{"compound": "HfSiO4", "space_group": "I41/amd", "system": "Al on Si's site next to P on Si's site, in its lowest form at each charge", "method": "DFT (r2SCAN)", "remark": "not checked against measurements", "V_rel (q = 0) [Å3]": 2.8, "dE_f/dε for biaxial strain in the (001) plane, tension positive, q = 0 [meV/%]": -33, "formation energy change per unit tensile strain under [100] uniaxial stress, defect charge 0 [meV/%]": -15}
{"compound": "quartz (SiO2)", "space_group": "P3221, No. 154", "system": "(Mg_Si + Na_i) complex, global-minimum configuration found for each charge state", "method": "DD-r2SCAN", "remark": "not checked against measurements", "relaxation volume in charge state -1 with the Fermi level at the valence band maximum [Å3]": 33.7, "relaxation volume in charge state -1 with the Fermi level at the conduction band minimum [Å3]": 13.1, "∂E^f/∂ε_biax, (001) plane, tensile ε > 0, q = -1, EF = VBM [meV/%]": -182, "minimum ∂E_form/∂ε over orientations, uniaxial tension along [100] with lateral relaxation, charge state -1, Fermi level at Ev [meV/%]": -129, "maximum strain derivative of the defect formation energy over orientations, uniaxial tension along [100], charge state -1, Fermi level at the VBM [meV/%]": -44}
{"compound": "w-AlN", "system": "(Ca_Al + Ge_Al) complex, global-minimum configuration found for each charge state", "method": "hybrid DFT (HSE06)", "remark": "not checked against measurements", "relaxation volume in charge state +1 with the Fermi level at the valence band maximum [Å3]": 12.5, "relaxation volume in charge state +1 with the Fermi level at the conduction band minimum [Å3]": 19.5, "∂E^f/∂ε_biax, (001) plane, tensile ε > 0, q = +1, EF = VBM [meV/%]": -173, "minimum ∂E_form/∂ε over orientations, uniaxial tension along [100] with lateral relaxation, charge state +1, Fermi level at Ev [meV/%]": -72, "maximum strain derivative of the defect formation energy over orientations, uniaxial tension along [100], charge state +1, Fermi level at the VBM [meV/%]": -55}
{"compound": "c-In2O3", "system": "(Si_In + Zn_In) complex, global-minimum configuration found for each charge state", "method": "DFT (r2SCAN)", "remark": "not checked against measurements", "V_rel (q = 0) [Å3]": -12.1, "biaxial strain coefficient of the defect formation energy ((001) plane, tensile positive), lowest value over all orientations, charge state 0 [meV/%]": 51, "max. slope of formation energy vs. (001) biaxial tensile strain across orientational variants of the defect, charge 0 [meV/%]": 182, "dE_f/dε for uniaxial stress ∥ [110] (ε > 0 in tension, q = 0, min. over orientations) [meV/%]": 2, "strain derivative of the defect formation energy for uniaxial stress along [110] (tensile strain positive), charge state 0, maximum over defect orientations [meV/%]": 74}
{"compound": "cubic Y2O3", "system": "(Al_Y + Si_Y) complex, global-minimum configuration found for each charge state", "method": "DFT (r2SCAN)", "remark": "not checked against measurements", "relaxation volume in charge state +1 with the Fermi level at the valence band maximum [Å3]": -26.0, "relaxation volume in charge state +1 with the Fermi level at the conduction band minimum [Å3]": -21.6, "lowest (most negative or least positive) strain derivative of the formation energy among defect orientations, (001) biaxial tension, charge state +1, Fermi level at the valence band maximum [meV/%]": 182, "maximum dE_f/dε over defect orientations for biaxial tensile strain in the (001) plane, q = +1, EF at the VBM [meV/%]": 348, "minimum ∂E_form/∂ε over orientations, uniaxial tension along [110] with lateral relaxation, charge state +1, Fermi level at Ev [meV/%]": 21, "maximum strain derivative of the defect formation energy over orientations, uniaxial tension along [110], charge state +1, Fermi level at the VBM [meV/%]": 185}
{"compound": "zinc blende CdTe", "space_group": "F-43m, No. 216", "system": "Bi_Cd defect, global-minimum configuration found for each charge state", "method": "DFT (r2SCAN)", "remark": "not checked against measurements", "relaxation volume in charge state +1 with the Fermi level at the valence band maximum [Å3]": 23.8, "relaxation volume in charge state +1 with the Fermi level at the conduction band minimum [Å3]": 36.5, "∂E^f/∂ε_biax, (001) plane, tensile ε > 0, q = +1, EF = VBM [meV/%]": -39, "dE_f/dε (uniaxial stress ∥ [110], tensile ε > 0, q = +1, EF = E_VBM) [meV/%]": -20}
{"compound": "IrSi", "space_group": "Pnma", "system": "I migration by the interstitial mechanism, at rest I takes a site of Si and pushes that atom out, at the highest saddle for diffusion in three dimensions, I next to 4 Ir and 4 Si, host Ir/Si displaced off the lattice sites", "method": "DFT (r2SCAN)", "remark": "rough, from a coarse k-mesh", "trace of the relaxation volume tensor [Å3]": 33.2}
{"compound": "RuSi (ruthenium silicide)", "space_group": "Pm-3m, No. 221", "system": "I at a vacancy trap on the Si sublattice, I with 8 Ru and 6 Si neighbors", "method": "DFT (r2SCAN)", "remark": "rough, from a coarse k-mesh", "trace of the relaxation volume tensor [Å3]": 13.9}
{"compound": "cubic BAs", "space_group": "F-43m", "system": "Mn on B's site, in its lowest form at each charge", "method": "DD-r2SCAN", "remark": "not checked against measurements", "relaxation volume in charge state +1 with the Fermi level at the valence band maximum [Å3]": 16.2, "relaxation volume in charge state +1 with the Fermi level at the conduction band minimum [Å3]": 15.2, "lowest (most negative or least positive) strain derivative of the formation energy among defect orientations, (001) biaxial tension, charge state +1, Fermi level at the valence band maximum [meV/%]": -271, "maximum dE_f/dε over defect orientations for biaxial tensile strain in the (001) plane, q = +1, EF at the VBM [meV/%]": -203, "minimum ∂E_form/∂ε over orientations, uniaxial tension along [110] with lateral relaxation, charge state +1, Fermi level at Ev [meV/%]": -187, "maximum strain derivative of the defect formation energy over orientations, uniaxial tension along [110], charge state +1, Fermi level at the VBM [meV/%]": -80}
{"compound": "ZrSiO4", "space_group": "I41/amd", "system": "Al on Si's site next to N on O's site, in its lowest form at each charge", "method": "hybrid DFT (HSE06)", "remark": "not checked against measurements", "relaxation volume in charge state +3 with the Fermi level at the valence band maximum [Å3]": 8.3, "relaxation volume in charge state +3 with the Fermi level at the conduction band minimum [Å3]": 21.6}
{"compound": "4H-SiC", "system": "(P_Si + C_i) complex, global-minimum configuration found for each charge state", "method": "DFT (r2SCAN)", "remark": "not checked against measurements", "V_rel (q = 0) [Å3]": 9.9, "dE_f/dε for biaxial strain in the (001) plane, tension positive, q = 0 [meV/%]": -366, "dE_f/dε for uniaxial stress ∥ [100] (ε > 0 in tension, q = 0, min. over orientations) [meV/%]": -230, "strain derivative of the defect formation energy for uniaxial stress along [100] (tensile strain positive), charge state 0, maximum over defect orientations [meV/%]": 21}
{"compound": "BN", "space_group": "F-43m, No. 216", "system": "(O_N + Si_B) complex, global-minimum configuration found for each charge state", "method": "DD-r2SCAN", "remark": "not checked against measurements", "V_rel (q = 0) [Å3]": 9.0, "biaxial strain coefficient of the defect formation energy ((001) plane, tensile positive), lowest value over all orientations, charge state 0 [meV/%]": -481, "max. slope of formation energy vs. (001) biaxial tensile strain across orientational variants of the defect, charge 0 [meV/%]": -120, "dE_f/dε for uniaxial stress ∥ [110] (ε > 0 in tension, q = 0, min. over orientations) [meV/%]": -318, "strain derivative of the defect formation energy for uniaxial stress along [110] (tensile strain positive), charge state 0, maximum over defect orientations [meV/%]": 11}